Computed values

We ran HSE06 on wurtzite ZnTe (space group P6_3mc, hexagonal) (ε_[11-20] = -1%, uniaxial) and found that its average strain perpendicular to the loading direction is 0.275 %.

We ran r2SCAN on CuAu-type NbIr (ε_[001] = -2%, uniaxial) and found that its average strain perpendicular to the loading direction is 0.696 %.

When TiZrCN (space group R3m, rhombohedral) (ε_[1-100] = -0.8%, uniaxial) is calculated with r2SCAN, the average strain perpendicular to the loading direction is 0.174 %.

We ran r2SCAN on ilmenite-type ZnSnO3 (space group R-3, rhombohedral) (ε_[0001] = -0.5%, uniaxial) and found that its average strain perpendicular to the loading direction is 0.110 %.

When Ga5Al2As5Sb2 (space group R3m) (+1.5% uniaxial strain along [0001]) is calculated with r2SCAN, the average strain perpendicular to the loading direction is -0.270 %.

We ran r2SCAN on Nb3Si5C8 (space group P3m1, trigonal) (ε_[1-100] = +1.2%, uniaxial) and found that its average strain perpendicular to the loading direction is -0.252 %.

We ran HSE06 on Ba3Mg2Cu2As4 (space group P-3m1) (+2% uniaxial strain along [11-20]) and found that its average strain perpendicular to the loading direction is -0.387 %.

We ran r2SCAN on MnFe6Ge6 (space group P6/mmm, hexagonal) (ε_[11-20] = -2%, uniaxial) and found that its average strain perpendicular to the loading direction is 0.462 %.

We ran r2SCAN on YNiCuZn (space group R3m, rhombohedral) (ε_[11-20] = +1%, uniaxial) and found that its average strain perpendicular to the loading direction is -0.344 %.

When TeAs2 (space group P-3m1, trigonal) (ε_[1-100] = -0.75%, uniaxial) is calculated with r2SCAN+D3(BJ), the average strain perpendicular to the loading direction is 0.332 %.

We ran r2SCAN on Sn3SeTe2 (space group P-3m1) (+1% uniaxial strain along [0001]) and found that its average strain perpendicular to the loading direction is -0.307 %.

When ilmenite NiTiO3 (ε_[0001] = +1%, uniaxial) is calculated with HSE06, the average strain perpendicular to the loading direction is -0.228 %.

When LaFeSi3 (space group I4mm, tetragonal) (ε_[110] = -1.5%, uniaxial) is calculated with r2SCAN, the average strain perpendicular to the loading direction is 0.343 %.

When Pd9CuSn2 (space group P4/mmm) (-1% uniaxial strain along [110]) is calculated with r2SCAN, the average strain perpendicular to the loading direction is 0.394 %.

We ran HSE06 on SiO2 (space group P6_322, hexagonal) (ε_[11-20] = -0.8%, uniaxial) and found that its average strain perpendicular to the loading direction is -0.034 %.

When HfNi2Si2 (space group I4/mmm, tetragonal) (ε_[110] = +0.5%, uniaxial) is calculated with r2SCAN, the average strain perpendicular to the loading direction is -0.149 %.